NbS in P6₃/mmc, input structure: wurtzite (B4)
functional: GFN1-xTB (tight binding)
calculated band gap: 0.00 eV

MgCd₂S₂Se in I-4m2
functional: HSE06 hybrid DFT
calculated band gap: 2.38 eV